1. NbTe5(041) slab (Cmcm, no. 63): r2SCAN+rVV10 surface energy 0.21 J/m2
2. CeCoB4 (Cmmm), (131) surface: r²SCAN surface energy 1.99 J/m2
3. lanthanum tantalum oxynitride (LaTaON2) (Pna21, no. 33), (001) slab: r²SCAN (remark: may be polar) surface energy 1.58 J/m2
4. Cs6Ba2CaI12(02-21) slab (R-3, no. 148): r²SCAN surface energy 0.13 J/m2
5. Fe7Ge(100) slab (Im-3m, no. 229): r2SCAN+rVV10 surface energy 2.61 J/m2
6. V2Mn2C3(10-14) slab (R-3m, no. 166): PBEsol surface energy 2.21 J/m2
7. BaSiF6 (R-3m), (10-10) surface: r²SCAN surface energy 0.40 J/m2
8. Ni9Ge(101) slab (P4/mmm, no. 123): r²SCAN surface energy 2.48 J/m2